First-principles data

Formula & Symmetry & Case & Theory & Remark & Substitution energy E$_{sub}$ [eV] \\
\hline
Ti$_2$MgCaO$_6$ & R3 & Cu incorporated on the Mg sublattice, 1 of 4 replaced & PBEsol & - & 5.18 \\
GaCuCl$_2$I$_2$ & P1 & Te incorporated on the Cl sublattice (site 1 of 2), 1 of 12 replaced & PBEsol & - & 1.98 \\
HfPd5Al & P4/mmm & Pt substituting for Pd (12-fold site), 1 in 20 & mBEEF & doubtful: it includes the strain energy of another functional's geometry & -0.29 \\
RhV & P4/mmm & In incorporated on the Rh sublattice, 1 of 16 replaced & HSE06 & - & 0.61 \\
CdI2-type zirconium ditelluride & - & K incorporated on the Zr sublattice, 1 of 9 replaced & rVV10 & - & 2.62 \\
D011 nickel trialuminide & - & Pb incorporated on the Al sublattice (3-fold site), 1 of 24 replaced & HSE06 & - & 2.03 \\
Al$_2$La$_3$ & P4/mbm & Zr incorporated on the La sublattice (6-fold site), 1 of 18 replaced & rev-vdW-DF2 & doubtful: it includes the strain energy of another functional's geometry & 0.53 \\
Sr2Ni4Ga3Sn & C222 & Tl substituting for Ga (4-fold site), 1 in 9 & WC & doubtful: it includes the strain energy of another functional's geometry & 0.88 \\
GaBaBO$_3$F$_2$ & P6$_3$/m & Zn incorporated on the Ga sublattice, 1 of 6 replaced & PBEsol & - & 3.43 \\
Sn$_4$TaTi & I4/mcm & Nb incorporated on the Ti sublattice, 1 of 4 replaced & r²SCAN & - & 0.51 \\
antiperovskite ZnNi$_3$C & - & Li incorporated on the Zn sublattice, 1 of 8 replaced & optB86b-vdW & doubtful: it includes the strain energy of another functional's geometry & -0.28 \\
AlInCu$_2$Se$_4$ & I$\bar{4}$2m & Cd incorporated on the In sublattice, 1 of 4 replaced & vdW-DF-cx & doubtful: it includes the strain energy of another functional's geometry & 0.24 \\